{"compound": "YClBr₂", "space_group": "C2/m", "system": "2D sheet, number of layers: 2", "method": "HSE06+D3(BJ)", "ionization potential [eV]": 8.35}
{"compound": "SrBa₂Cl₆", "space_group": "Immm", "system": "(100)-oriented surface, film thickness 10.1 Å", "method": "GGA-PBEsol", "ionization potential [eV]": 6.22}
{"compound": "Ga₂In₂P₃As", "space_group": "P3m1", "system": "(112̄0)-oriented surface, film thickness 4.0 Å", "method": "GGA-PBEsol", "ionization potential [eV]": 5.64}
{"compound": "SnPb₃Se₄", "space_group": "I4/mmm", "system": "(100)-oriented surface, film thickness 15.2 Å", "method": "HSE06 hybrid DFT", "ionization potential [eV]": 4.30}
{"compound": "BaCF", "space_group": "C2/m", "system": "(010)-oriented surface, film thickness 8.7 Å", "method": "GGA-PBEsol", "remark": "doubtful: the cell isn't fully relaxed", "ionization potential [eV]": 4.10}
{"compound": "GaIn₂PSb₂", "space_group": "P3m1", "system": "(112̄0)-oriented surface, film thickness 6.5 Å", "method": "TASK", "ionization potential [eV]": 4.91}
{"compound": "In₈Te₂Se₃S₃", "space_group": "Cm", "system": "2D sheet, 1L", "method": "MS1", "remark": "doubtful", "ionization potential [eV]": 5.55}
{"compound": "LaH₂I", "space_group": "R3̄m", "system": "2D sheet, 1L", "method": "r²SCAN+D3(BJ)", "ionization potential [eV]": 6.34}
{"compound": "Zn₃Cd₂S₂Te₃", "space_group": "R3m", "system": "(112̄0)-oriented surface, film thickness 6.3 Å", "method": "vdW-DF-cx", "ionization potential [eV]": 5.47}
{"compound": "Ag₃BrI₂", "space_group": "Imm2", "system": "(010)-oriented surface, film thickness 20.2 Å", "method": "HSEsol", "ionization potential [eV]": 6.60}
{"compound": "ordered Mg₀.₅Cd₀.₅Te", "space_group": "Pmn2₁", "system": "(110)-oriented surface, film thickness 11.9 Å", "method": "HSE06 hybrid DFT", "ionization potential [eV]": 6.07}
{"compound": "LaSbO₄", "space_group": "I4₁/a", "system": "(001)-oriented surface, film thickness 8.7 Å", "method": "HSE06 hybrid DFT", "ionization potential [eV]": 8.27}
{"compound": "Al₂MgGeO₆", "space_group": "C2/c", "system": "(110)-oriented surface, film thickness 12.5 Å", "method": "HSE06 hybrid DFT", "ionization potential [eV]": 7.52}
{"compound": "BaAg2SiSe2Te2", "space_group": "Fmm2", "system": "(110) surface, 14.5 Å film", "method": "HISS", "ionization potential [eV]": 5.85}
{"compound": "Sb₂S₃", "space_group": "P2₁/c", "system": "2D sheet, number of layers: 2", "method": "HISS", "ionization potential [eV]": 6.57}
{"compound": "RbLi2InCl6", "space_group": "R-3", "system": "(11-20) surface, 9.6 Å film", "method": "HSE06 hybrid DFT", "ionization potential [eV]": 8.28}
{"compound": "CaGeO₃", "space_group": "R3̄", "system": "(112̄0)-oriented surface, film thickness 7.7 Å", "method": "vdW-DF3-opt2", "ionization potential [eV]": 6.20}
{"compound": "ordered InP₀.₇₅As₀.₂₅", "system": "(112̄0) slab, ~10 Å thick ({110} of the parent cubic lattice), outermost As replaced by Sb", "method": "HSE06 hybrid DFT", "ionization potential [eV]": 5.43}
{"compound": "RhKF₆", "system": "(112̄0) slab, approximately 8 Å thick, with Br on the outermost F sites", "method": "HSE06 hybrid DFT", "ionization potential [eV]": 6.70}
{"compound": "PtSn2Nb2S10", "space_group": "Cm", "system": "sheet, 1 layer", "method": "r²SCAN+D3(BJ)", "ionization potential [eV]": 5.82}
{"compound": "ordered W₀.₆Mo₀.₄S₂", "space_group": "Cm", "system": "2D sheet, number of layers: 2", "method": "HISS", "remark": "doubtful", "ionization potential [eV]": 5.98}
{"compound": "In₂STe₂", "space_group": "Imm2", "system": "(100)-oriented surface, film thickness 6.5 Å", "method": "GGA-PBEsol", "ionization potential [eV]": 5.52}
{"compound": "GaAl4N2As3", "space_group": "R3m", "system": "(11-20) surface, 7.3 Å film", "method": "GGA-PBEsol", "remark": "doubtful: the cells may differ in a second way, such as a distortion that only some of them made, so their differences needn't come from the stated change", "ionization potential [eV]": 5.05}
{"compound": "NbGdO₄", "space_group": "C2/c", "system": "(010)-oriented surface, film thickness 16.5 Å", "method": "GGA-PBEsol", "ionization potential [eV]": 7.03}
{"compound": "InGeTe", "space_group": "R3̄m", "system": "2D sheet, number of layers: 2", "method": "r²SCAN+D3(BJ)", "ionization potential [eV]": 5.04}
{"compound": "Y₂MgTe₄", "space_group": "C2/m", "system": "(010)-oriented surface, film thickness 8.5 Å", "method": "SCAN+rVV10", "ionization potential [eV]": 5.87}
{"compound": "Ga₂In₃As₂Sb₃", "space_group": "I4̄m2", "system": "(100)-oriented surface, film thickness 8.7 Å", "method": "HSE06 hybrid DFT", "ionization potential [eV]": 4.85}
{"compound": "NaCl-type LiI", "system": "(110)-oriented surface, film thickness 4.2 Å", "experimental value": "LiI (Fm-3m): ionisation energy 7.3 eV (photoemission threshold)", "method": "r2SCAN meta-GGA", "ionization potential [eV]": 6.35}
{"compound": "GeO", "space_group": "Pmn2₁", "system": "2D sheet, number of layers: 2", "method": "rVV10", "ionization potential [eV]": 5.31}
{"compound": "ordered Ga₀.₄Al₀.₆P", "space_group": "C2", "system": "(100)-oriented surface, film thickness 17.3 Å", "method": "r2SCAN meta-GGA", "ionization potential [eV]": 5.36}
{"compound": "Lu2O3", "space_group": "R-3c", "system": "(10-11) surface, 9.2 Å film", "method": "r2SCAN meta-GGA", "ionization potential [eV]": 5.23}
{"compound": "HfIn₂Se₃", "space_group": "P2₁/m", "system": "2D sheet, number of layers: 2", "method": "HSE06 hybrid DFT", "ionization potential [eV]": 4.20}